A (11-20) slab of Zn2SSe (P3m1) (slab thickness = 7.8 Å) was studied in DFT (PBEsol), where its ionization energy equals 6.01 eV.